Calculated properties

We ran GGA-PBE on Ga₄PAs₃ [I-42m, no. 121] (-3% biaxial strain in the (001) plane) and found that its lattice strain Δd/d_0 of the (001) planes is 2.487 %.
We ran r2SCAN meta-GGA on a two-dimensional (2D) nanosheet of GaSe (+1% biaxial strain in its plane) and found that its strain energy E_s is 1.667 meV per atom and its avg. in-plane σ_2D (tension > 0) is 0.972 N/m.